Computed values

r²SCAN shifted to the HSE06 gap run on magnesium tantalum fluoride (MgTaF6) (space group C2/m) finished: theoretical absorption edge offset above Eg = 0.14 eV, energy at which direct absorption first reaches 10 per micrometre = 8.70 eV, direct absorption coefficient at 589 nm = 0.00 per μm, ideal solar conversion efficiency of a 0.5 micron thick PV cell without phonon-assisted absorption = 3.1 %